First-principles data

Q: What does one-shot HSE06 on r2SCAN+rVV10 orbitals and geometries give for a free-standing (0001) film of 4 cation layers cut from hexagonal (P-3m1) La2O3 (indexed on a 3.9 × 3.9 × 6.1 Å cell, 2×2 cell, with 7 H2O taken up on each face per 53 Å² cell) (remark: not checked against measurements; the film left that phase as it relaxed, and what it became depends on the search; the phase may yet survive in DFT; some molecules are loosely bound and turn easily; sensitive to the arrangement of H; the k-mesh can miss a band edge)?
A: The IP (average of both sides) is 6.04 eV, the average electron affinity (EA) of the top and bottom surfaces is 0.72 eV and the calculated bandgap (counting any surface states) is 5.32 eV.

Task: estimate the transition-state theory on HSE06-D3(BJ)//r2SCAN+rVV10 with a CCSD(T) cluster correction result for the reaction O-SiH3* + H → O-SiH2* + H2 (hydrogen abstraction by a radical; following O-H* + SiH3(NiPr2) → O-SiH3* + HNiPr2; the grafted Si is bonded to one O of the surface) on α-cristobalite SiO2(101) surface with 4.9 single silanol groups/nm² (1.63 nm² supercell) (remark: not checked against measurements).
Answer: log10(r/s⁻¹) per free site from the gas at 1 Torr and 100 °C 5.0, log10(r/s⁻¹) per free site from the gas at 1 Torr and 200 °C 5.1, log10(r/s⁻¹) per free site from the gas at 1 Torr and 300 °C 5.2 and log10(r/s⁻¹) per free site from the gas at 1 Torr and 400 °C 5.3

Task: estimate the LAK result for ScPtP in Pnma, no. 62 (structure optimized with r2SCAN, axes chosen so that c > a > b) (remark: its Fermi surface is small, so slight doping could change this greatly).
Answer: average carrier speed at the Fermi level 4.00 ×10⁵ m/s

Task: estimate the scalar-relativistic r2SCAN result for an isolated S⁰–Pt⁰ atom pair (ΔE = E_pair − ΣE_atom, lowest electronic state identified) (remark: not checked against measurements).
Answer: pair interaction energy at an interatomic distance of 0.3 Å 7316.4 eV, pair interaction energy at an interatomic distance of 0.35 Å 4910.1 eV, pair interaction energy at an interatomic distance of 0.4 Å 3405.0 eV, pair interaction energy at an interatomic distance of 0.45 Å 2407.4 eV, pair interaction energy at an interatomic distance of 0.5 Å 1736.2 eV and pair interaction energy at an interatomic distance of 0.6 Å 962.5 eV

Q: What does HSE06 (relaxed in HSE06) give for an interstitial O2 molecule in amorphous In-Ga-Zn oxide (In:Ga:Zn = 2:1:1) (at a site beside a void where it rests at charge 0 as a triplet O2 molecule, with O bonded to no metal, and O bonded to no metal, Fermi level at the conduction band minimum, against O2 gas) (remark: a learned potential made the glass; not checked against measurements, and a related check on crystals missed; without dispersion; one site in one model)?
A: The defect formation energy E^f[X^q] for q = 0 is 0.11 eV, the defect formation energy E^f[X^q] for q = -1 is -0.10 eV and the defect formation energy E^f[X^q] for q = -2 is 0.15 eV.

Task: estimate the r2SCAN+rVV10//rev-vdW-DF2 result for atomic H adsorbed on Ru(0001) precovered with 3.9 C2H5 per nm² (1.02 nm² cell) (remark: the same calculation in rev-vdW-DF2 missed its lab check on clean surfaces).
Answer: E_form (ref. H2(g)) -0.58 eV and change in adsorbate binding energy from the clean surface (positive = weakened, negative = strengthened) 0.15 eV

Task: estimate the r2SCAN+rVV10 result for AlMe2Cl adsorbed on Mo(110), with half a layer of O in threefold hollows (2×1) (non-dissociative adsorption, θ = 0.89 nm⁻²) (remark: not checked against measurements; counts from the monomer, though the vapour can be largely dimers; at best metastable, as a reacted form is lower in r2SCAN+rVV10).
Answer: adsorption energy (negative if bound) -2.13 eV

Q: What does rev-vdW-DF2 give for a parallel bilayer of GaSe-type AlTe on InSe midway between AbbA BccB and AbbA CaaC stacking (stacking sequence read from the bottom up, capital letters denote anions, lattice-matched by strain) (remark: not checked against measurements; sensitive to the choice of valence shells)?
A: The relative energy with respect to AbbA BccB stacking is 19.65 meV per unit cell and the perpendicular distance between facing atomic planes of neighbouring layers is 3.362 Å.

Q: What does a collision-limit estimate on ωB97M(2)//PBE0-D3(BJ) give for the gas-phase reaction SnCl3(OtBu) → SnCl2(OtBu) + Cl (remark: not checked against measurements)?
A: The common logarithm of an upper bound on the high-pressure-limit rate constant in s⁻¹ at 200 °C is -22.2, the common logarithm of an upper bound on the high-pressure-limit rate constant in s⁻¹ at 300 °C is -15.3 and the common logarithm of an upper bound on the high-pressure-limit rate constant in s⁻¹ at 400 °C is -10.5.

Q: What does PBE0-D3(BJ)//ωB97X-D3(BJ) give for the gas-phase dissociative ionization e⁻ + SiHEt2 → SiHEt + C2H5⁺ + 2 e⁻ (remark: not checked against measurements)?
A: The thermochemical reaction threshold ΔE(0 K) is 10.81 eV.

Q: What does one-shot HSE06 on r2SCAN+rVV10 orbitals and geometries give for a free-standing (010) film of 4 cation layers cut from polar orthorhombic (Pca21) ZrO2 (polar axis c, with 2 × (O replaced by 2 F) on each face per 27 Å² cell) (remark: this method missed its lab check; it may have no barrier to the lower form; only metastable; the k-mesh can miss a band edge)?
A: The bulk-based ionization potential (IP) of the surface with higher E_vac is 10.49 eV and the ionization energy from the bulk VBM at the surface with the lower vacuum level is 8.73 eV.

Task: estimate the RPBE result for an isolated Au adatom on TiN(111) with O adsorbed at full coverage on the would-be N sites of the next layer (prior to any reaction with the substrate) (remark: the same calculation in r2SCAN+rVV10 missed its lab check; rests on an intact structure that is metastable against reacting with the surface; an idealized termination).
Answer: binding energy relative to the free atom (positive = bound) 0.05 eV

Q: What does HSE06-D3(BJ)//r2SCAN+rVV10 give for the reaction Zn(TMEDA)* + 2 F* → Zn vacancy + ZnF2(TMEDA)(g) (TMEDA = tetramethylethylenediamine) at a top Zn atom (originally bonded to 4 F and 1 O) on fluorinated hexagonal wurtzite (P6_3mc) ZnO(10-10) with 11.9 F/nm² (1.34 nm² surface cell) (remark: not checked against measurements; a state may be metastable; the surface is metastable, as it has a lower form)?
A: The energy required for desorption of the etch product is 2.62 eV.

Q: What does optB88-vdW//rev-vdW-DF2 give for SiCl2N(C(CH3)(NCH3))(CH3) adsorbed on Sc/Si-terminated ScSi(010) (axes c < a < b) (remark: the same calculation in rev-vdW-DF2 missed its lab check)?
A: The formation energy relative to CH4(g), NH3(g), SiH4(g), HCl(g) and H2(g) is -0.75 eV.

Task: estimate the ωB97M-V//ωB97X-D3(BJ) result for the gas-phase ion-pair formation e⁻ + GaF3(py) → GaF3⁻ + pyridine⁺ + e⁻ (py: pyridine) (remark: not checked against measurements).
Answer: thermochemical reaction threshold ΔE(0 K) 8.99 eV

Q: What does ωB97M(2)//PBE0-D3(BJ) give for the gas-phase reaction GaH2(OiPr) → GaH2(OH) + propene (remark: not checked against measurements)?
A: The single-step barrier height in enthalpy at 298 K is 257.9 kJ mol⁻¹.

Task: estimate the ωB97X-D3(BJ) result for gaseous SiCl3(OH)⁻ (doublet, anion of: trichloro(hydroxy)silane).
Answer: largest chlorine–silicon–oxygen bond angle 107 deg

Task: estimate the DFT-r2SCAN result for an O atom (bonded to 1 In, 1 Ga and 1 Zn; 3.34 Å from the defect) at an O vacancy (charge 0; the missing O was bonded to 3 In and 1 Ga; nearest metals In at 1.3 Å, Ga at 2.0 Å, In at 2.4 Å, In at 2.5 Å and Zn at 3.1 Å) in amorphous oxide with a metal composition of In:Ga:Zn = 1:2:1 (remark: such values missed their lab check; a learned potential made the glass).
Answer: ¹⁷O NMR quadrupolar coupling parameter C_Q 5.36 MHz and quadrupolar asymmetry parameter ηQ 0.53

Task: estimate the r2SCAN+rVV10 result for ZrO2:Al (Pca2₁, 6.25% cation-site substitution, 1.56% of O sites vacant for charge balance) ((111) thin film, in-plane biaxial strain +2%, one Zr30Al2O63 quasirandom supercell, homogeneous ferroelectric switching along the Pbcm path in which O²⁻ penetrates the cation planes) (remark: the polar phase is strongly distorted).
Answer: saddle-point volume per cation site 34.02 Å^3 and calculated bandgap (at the transition state) 3.93 eV

Task: estimate the r2SCAN+rVV10 result for one Ni atom on free-standing pristine monolayer 1T-TiS2 (remark: not checked against measurements).
Answer: through-plane migration barrier across the sheet from the landing site 2.14 eV

Q: What does DFT-PBEsol give for antipolar orthorhombic Pbca HfO2 with a strontium cation fraction of 3.12% and a compensating oxygen-vacancy concentration of 1.56% of O sites (polar-phase (001) in-plane lattice, ε∥ = +3%, this phase in its lowest-energy epitaxial orientation, single quasirandom Hf31SrO63 supercell) (remark: not checked against measurements)?
A: The total energy difference with respect to the Pca2_1 ferroelectric film is -35.7 meV per formula unit.

Q: What does r2SCAN with HSE06 band edges give for Al in an interstitial position in β-gallia in C2/m, no. 12 (each chemical potential set to the energy per atom of the pure element) (remark: a lower state may be missing; an unsure finite-size correction; not checked against measurements)?
A: The formation energy with the Fermi level at midgap is -3.06 eV and the ground-state defect charge for EF − EV = Eg/2 is 3 e.

Q: What does PBE0-D3(BJ)/SMD//B3LYP-D4 give for ethylenediamine-promoted Si–Ge bond hydrolysis of the SiGe cluster model SiH2(GeH3)-GeH3 in water (extra explicit waters: 3, etchant: 1 M, mechanism: associative) (remark: this method missed its lab check; ωB97M-V's barriers for Ge and SiGe are far above those from measured etch rates)?
A: The largest free energy barrier at 25 °C measured from the reactants or any preceding minimum is 67.7 kJ mol⁻¹ and the log10 of the pseudo-first-order Eyring rate constant per bond in s⁻¹ at 25 °C and 1 mol/L etchant is 0.9.

Task: estimate the DFT-r2SCAN result for HfO2:La (Pca2₁, 6.25% cation-site substitution, 1.56% of O sites vacant for charge balance) (film orientation (111), biaxial strain -1%, alloy model: one Hf30La2O63 SQS, domain state: single, tensor axes: 1 = long axis, 3 = P direction from the fluorite reference) (remark: not checked against measurements).
Answer: piezoelectric tensor element e33 -1.41 C m⁻², piezoelectric tensor element e31 -1.60 C m⁻², piezoelectric tensor element e32 -1.54 C m⁻², piezoelectric tensor element e15 -0.41 C m⁻² and piezoelectric tensor element e24 0.58 C m⁻²

Q: What does harmonic transition-state theory on optB88-vdW//rev-vdW-DF2 give for Al(CH3CH(CH2)CH3)2* + Ti(CH3)Cl3* → Al(CH3CH(CH2)CH3)2Cl* + Ti(CH3)Cl2* on the Al-terminated γ-TiAl(110) surface (remark: the same calculation in rev-vdW-DF2 missed its lab check on barriers; only an estimate, as no saddle converged)?
A: The log₁₀(k1/s⁻¹), forward step, per site with θ = 1 for each adsorbed reactant, T = 200 °C is 8.3, the log₁₀(k1/s⁻¹), forward step, per site with θ = 1 for each adsorbed reactant, T = 300 °C is 9.2, the log₁₀(k1/s⁻¹), forward step, per site with θ = 1 for each adsorbed reactant, T = 400 °C is 9.8 and the 300 °C reverse rate constant per site at unit coverages, log10(k/s⁻¹) is 11.6.

Q: What does rev-vdW-DF2//r2SCAN+rVV10 give for benzaldehyde adsorbed on hydroxylated monoclinic HfO2(-111), with 2.3 terminal OH and 2.3 bridging OH per nm² (non-dissociative adsorption, θ = 0.76 nm⁻²) (remark: not checked against measurements)?
A: The adsorption energy (negative if bound) is -1.20 eV.

Q: What does PBEsol on r2SCAN geometries give for W diffusing by the vacancy mechanism in divanadium nitride in P-31m, no. 162 (substitutional on the V site, paired with a V vacancy, chemical potentials limited by the elemental phases or spontaneous vacancy formation, competing compounds neglected) (remark: the same calculation in r2SCAN missed its lab check; a lower path may be missing; diffusion in real samples may be far faster)?
A: The activation energy of diffusion with equilibrium vacancies, V-rich is 6.16 eV and the activation energy of diffusion with equilibrium vacancies, N-rich is 4.47 eV.

Task: estimate the DFT-PBEsol result for the SnS monolayer (SnS structure type) (at -2% strain along the zigzag axis with the other axis held, uniform polarization reversal at fixed lattice) (remark: not checked against measurements).
Answer: activation barrier for polarization switching 1.79 meV per 4-atom cell

Q: What does r2SCAN+rVV10 give for the ligand transfer F* + SiHCl(CH3)2 → Cl* + SiHF(CH3)2, which hands Cl to a top La atom (originally bonded to 9 F) on LaF3(0001) surface (1.33 nm² surface cell) (remark: not checked against measurements)?
A: The adsorption energy before reaction (negative if bound) is -0.62 eV, the E_rxn, isolated reactants to isolated products is -0.48 eV and the E(adsorbed products) − E(separated reactants) is -0.28 eV.

Task: estimate the r2SCAN-D4//ωB97X-D3(BJ) result for the gas-phase dissociation Ti(NMe2)2(OH)2 → Ti(NMe2)2(OH) + OH (remark: not checked against measurements).
Answer: BDE at 0 K 4.89 eV

Q: What does r2SCAN + SOC + Boltzmann transport with a constant mean free path give for YRh2B2C in I4/mmm (r2SCAN structure) (remark: the same calculation in r2SCAN missed its lab check)?
A: The ordinary low-field Hall coefficient RH for B ∥ a at 295 K (negative for electrons) is 3.14 ×10⁻¹⁰ m³/C, the weak-field ordinary Hall constant at 295 K for a c-axis field (positive if hole-like) is 3.40 ×10⁻¹⁰ m³/C and the direction-averaged ordinary low-field Hall coefficient RH at 295 K (negative for electrons) is 3.23 ×10⁻¹⁰ m³/C.

Q: What does LAK ΔSCF on r2SCAN geometries give for a Zn atom (neighbours O at 1.87, 1.90 and 1.94 Å; nearest metal Ga at 3.12 Å; 3.5 Å from the defect) at interstitial H (charge +1; as a hydroxyl; nearest metals Zn at 2.5 Å, In at 2.7 Å, Ga at 3.2 Å, Ga at 3.4 Å and Zn at 3.5 Å) in reduced-density amorphous InGaZnO4 (ρ = 5.24 g cm⁻³) (remark: not checked against measurements; a learned potential made the glass; without the cell's charged background, about 0.2 eV higher per unit of positive charge)?
A: The Zn 2p core-level binding energy shift relative to the Zn average in the defect-free film is 0.96 eV.